{"compound": "Cr₈Ru", "space_group": "No. 139", "system": "under biaxial strain of -3% in the (001) plane", "method": "r²SCAN", "strain perpendicular to the (001) plane [%]": 2.087}
{"compound": "Fe₆InSb", "space_group": "No. 123", "system": "under biaxial strain of +2.4% in the (001) plane", "method": "GGA-PBEsol", "strain perpendicular to the (001) plane [%]": -3.487}
{"compound": "chalcopyrite CdSnP₂", "space_group": "No. 122", "system": "under biaxial strain of +3% in the (001) plane", "method": "HSE", "strain perpendicular to the (001) plane [%]": -3.461}
{"compound": "Hf₅Cd₄Al", "space_group": "No. 123", "system": "under biaxial strain of +0.5% in the (001) plane", "method": "r²SCAN", "strain perpendicular to the (001) plane [%]": -0.740}
{"compound": "Hf2OCl5", "space_group": "I4/mmm", "system": "-1% biaxial strain in the (001) plane", "method": "r²SCAN", "strain perpendicular to the (001) plane [%]": 0.297}
{"compound": "BaSnZrTiO₆", "space_group": "No. 99", "system": "under biaxial strain of -2.25% in the (001) plane", "method": "r²SCAN", "strain perpendicular to the (001) plane [%]": 4.408}
{"compound": "Ta₂Ir₅RuGe₄", "space_group": "No. 139", "system": "under biaxial strain of +2.4% in the (001) plane", "method": "r²SCAN", "strain perpendicular to the (001) plane [%]": -2.330}
{"compound": "Pt₆AgAu", "space_group": "No. 123", "system": "under biaxial strain of -3% in the (001) plane", "method": "r²SCAN", "strain perpendicular to the (001) plane [%]": 4.312}